## TiAl2Si (#51), (111) face
DFT (r2SCAN) results
surface energy: 1.14 J/m²

## Ga11AlO18 (#8), (20-1) face
r2SCAN+rVV10 results
surface energy: 1.34 J/m²